First-principles data

tetragonal HfO2, +2% uniaxial strain along [001], other dimensions held
functional: PET-OMat-S (machine-learned potential)
lowest optical phonon at the zone centre (negative if imaginary): 38.19 cm⁻¹